According to HSE06-D3(BJ)//r2SCAN+rVV10 with a ωB97M-V cluster correction, the etch step (*N)2(*NH)Si(OH) + H2O(g) → (*N)2Si(OH)2···*NH2 (H2O adding across the Si-N back bond (to *NH), with a neighbouring group of the surface as the proton's relay) on β-Si3N4(0001) with OH and NH coverages of 6.0 and 6.0 nm⁻² (cell area 1.50 nm²) (remark: r2SCAN+rVV10 missed its lab check on barriers; the surface is metastable, as it has a lower form) has an activation barrier (from the adsorbed state) of 1.96 eV, a transition-state energy (relative to the separated reactants) of 1.38 eV and a reverse barrier of 0.39 eV.

According to RPBE//r2SCAN+rVV10, the reaction N-H* + SiCl4 → N-SiCl3* + HCl (first ligand exchange) on α-cristobalite SiO2(101) surface with 4.9 NH2/nm² (cell area 1.63 nm²) (remark: r2SCAN+rVV10 missed its lab check on barriers; the surface is metastable, as it has a lower form) has an activation barrier (from the adsorbed state) of 0.27 eV, a transition-state energy (relative to the separated reactants) of 0.94 eV, a reverse barrier (from the adsorbed products) of 0.26 eV and an overall barrier (largest rise from any state to a later one, desorption included) of 0.94 eV.